First-principles data

At the PBEsol level, the (11-20) surface of In2CO [P-6m2] (3.9 Å film) shows a conduction band minimum below the vacuum level of 4.62 eV.
According to rev-vdW-DF2, a 2D sheet of CdI2-type magnesium diiodide [#164] (2 monolayers) has a conduction band minimum below the vacuum level of 2.94 eV.
According to PBE, ordered In₀.₆Ga₀.₄As(010) surface [#8] (slab thickness = 6.4 Å) has a conduction band minimum below the vacuum level of 4.47 eV.
At the PBEsol level, the (100) surface of perovskite NaSbO3 [Pnma] (5.5 Å film) shows a conduction band minimum below the vacuum level of 4.78 eV.
At the HSE06@PBE level, the (112̄0) face of ZnSiN₂ (zinc silicon nitride) [#160] (slab thickness = 9.1 Å) shows a conduction band minimum below the vacuum level of 3.72 eV.
At the LDA level, the neutral point defect Mo_{W} in a sheet of ordered W₀.₅Mo₀.₅Te₂ (36-atom simulation cell, biaxially strained in-plane by +0.8%) shows a conduction band minimum below the vacuum level of 4.16 eV.
According to PBE, the (110) surface of 3C-SiC [F-43m] (10.9 Å film, hydrogen-capped) has a conduction band minimum below the vacuum level of 3.26 eV.
According to r²SCAN, a sheet of InSe has a conduction band minimum below the vacuum level of 4.27 eV.
At the PBEsol+D3 level, ordered Ga₀.₇₅Al₀.₂₅P₀.₅As₀.₅(010) surface [#8] (slab thickness = 9.9 Å) shows a conduction band minimum below the vacuum level of 4.29 eV.
According to PBE, a 2D sheet of ordered PtS₀.₅Se₁.₅ [#6] (1 monolayer) (remark: doubtful) has a conduction band minimum below the vacuum level of 4.57 eV.
At the r2SCAN+rVV10 level, a 2D sheet of SnSe₂ (stannic selenide) shows a conduction band minimum below the vacuum level of 5.23 eV.
According to PBE, β-AlGaO₃(100) surface (slab thickness = 11.8 Å) has a conduction band minimum below the vacuum level of 3.85 eV.
At the r²SCAN level, the (100) surface of Pb5S4Se [C2/m] (6.2 Å film) shows a conduction band minimum below the vacuum level of 3.89 eV.
At the HSE06@PBE level, a 2D sheet of MoSSe [#164] (2 monolayers) shows a conduction band minimum below the vacuum level of 4.24 eV.
According to PBE+D4, cubic disilver oxide(111) surface (slab thickness = 5.4 Å) has a conduction band minimum below the vacuum level of 4.67 eV.
At the r2SCAN+D3(BJ) level, a 2D sheet of Mg₂SnBr₆ [#12] (2 monolayers) shows a conduction band minimum below the vacuum level of 3.39 eV.
At the r²SCAN level, a (101̄0) slab of MgCd₂Zn₃O₆ (t_film ≈ 10 Å, surface ∥ parent {11-20}_hex) shows a conduction band minimum below the vacuum level of 4.47 eV.
At the LDA level, a 2D sheet of PbSe (lead monoselenide) [#63] (2 monolayers) shows a conduction band minimum below the vacuum level of 3.79 eV. As measured, PbSe (Fm-3m) has an electron affinity of 4.2 eV.
At the PBE level, the (100) surface of HfO2 [P42/nmc] (5.3 Å film) shows a conduction band minimum below the vacuum level of 1.94 eV. Measurements on HfO2 (phase not stated) find an electron affinity of 2.5 eV.
According to HSE06, chalcopyrite copper gallium ditelluride(110) surface [#122] (slab thickness = 8.6 Å) has a conduction band minimum below the vacuum level of 3.67 eV.
At the PBE level, ordered InP₀.₅As₀.₅(112̄0) surface [#156] (slab thickness = 8.6 Å) shows a conduction band minimum below the vacuum level of 4.04 eV.
According to r²SCAN, ordered GaP₀.₄As₀.₆(112̄0) surface [#160] (slab thickness = 5.9 Å) has a conduction band minimum below the vacuum level of 4.83 eV.
At the HSE06 level, InAl₂PAs₂(100) surface [#44] (slab thickness = 4.1 Å) shows a conduction band minimum below the vacuum level of 3.40 eV.
At the PBEsol level, a (112̄0) slab of ordered Ga₀.₅Al₀.₅P (film thickness ~8 Å, {110}-oriented with respect to the parent cubic axes) shows a conduction band minimum below the vacuum level of 4.37 eV.